Calculated properties

crystal  functional  remark  result
CN on Se's site in free-standing monolayer 2H-WSe2  rev-vdW-DF2  -  favoured charge state q for E_F in the middle of the gap 0.00 e
O adatom defect in free-standing monolayer MoSe2 (2H phase)  dielectric-dependent range-separated hybrid r2SCAN  a charge is only barely stable  favoured charge state q for E_F in the middle of the gap 0.00 e; highest thermodynamically stable charge state 0.00 e; lowest accessible stable charge state q -1 e
an adatom of Na on free-standing monolayer 2H-MoTe2  rev-vdW-DF2  -  favoured charge state q for E_F in the middle of the gap 1 e
free-standing h-BN monolayer with an Cr adatom  r2SCAN+rVV10  a further charge may be stable  favoured charge state q for E_F in the middle of the gap 0.00 e
an adatom of Al on free-standing monolayer 2H-WS2  r2SCAN+rVV10  -  favoured charge state q for E_F in the middle of the gap 1 e
S adatom on freestanding monolayer 2H-MoS2 under 2% biaxial tensile strain  HSE06  -  favoured charge state q for E_F in the middle of the gap 0.00 e; one and only stable charge state 0.00 e
Co substitutional at the Hf site of freestanding single-layer 1T-HfS2  rev-vdW-DF2  -  favoured charge state q for E_F in the middle of the gap -1 e
H replacing one Se atom in isolated 1L pentagonal PdSe2  HSE06  -  favoured charge state q for E_F in the middle of the gap 0.00 e; highest thermodynamically stable charge state 1 e; lowest accessible stable charge state q -1 e
intralayer interstitial Se_i in free-standing Janus 2H WSSe monolayer  HSE06  -  favoured charge state q for E_F in the middle of the gap 0.00 e; highest thermodynamically stable charge state 1 e; lowest accessible stable charge state q 0.00 e
Pd substitutional at the S site of freestanding single-layer 1T-SnS2  r2SCAN+rVV10  a further charge may be stable  favoured charge state q for E_F in the middle of the gap 0.00 e
an adatom of Hf on free-standing monolayer InSe  dielectric-dependent range-separated hybrid r2SCAN  -  favoured charge state q for E_F in the middle of the gap 0.00 e; highest thermodynamically stable charge state 2 e; lowest accessible stable charge state q 0.00 e
Ga on Ge's site in free-standing monolayer GeS (puckered)  r2SCAN+rVV10  -  favoured charge state q for E_F in the middle of the gap 0.00 e